Computed values

r²SCAN predicts that Mn₄V₂Sc₃N₃ [I4/mmm] has a calculated band gap of 0.00 eV.

HSE predicts that MgAg₂SiS₄ [I4̄2m] has a calculated band gap of 2.64 eV.

HSE gives Mg₂Ba₈Li₆NF₂₃ [I4/mmm] a calculated band gap of 3.75 eV.

HSE predicts that AlAgGeS₄ [I4̄] has a calculated band gap of 3.15 eV.

HSE predicts that ordered ThGe₀.₅Si₁.₅ [Imm2] has a calculated band gap of 0.00 eV.

HSE predicts that Al₈GaIn₇As₁₆ [P4̄] has a calculated band gap of 1.59 eV.

HSE predicts that SnLaCaSbO₇ [Imma] has a calculated band gap of 3.32 eV.

r²SCAN predicts that Sn₂ZnBeAs₄ [I4̄] has a calculated band gap of 0.78 eV.

HSE predicts that NdTaO4 [I41/a] (remark: 4f levels left out) has a calculated band gap of 6.26 eV.

r²SCANh predicts that Al₁₅Y₈LaN₂₄ [P1] (spin polarization neglected) has a calculated band gap of 3.22 eV.

HSE gives MgCaS₂ [R3̄m] a calculated band gap of 3.80 eV.

G0W0 with spin-orbit coupling predicts that Be7H4Te5 [P1] has a calculated band gap of 3.20 eV.

r²SCAN gives Sn₃Hf₂Sc₃ [Cmcm] a calculated band gap of 0.00 eV.

r²SCAN gives YFe4P2 [P42/mnm] a calculated band gap of 0.00 eV.

HSE gives Sr2ZnTiO5 [Ima2] a calculated band gap of 3.26 eV.

HSE gives AlSrSiN₃ [Cc] a calculated band gap of 4.60 eV.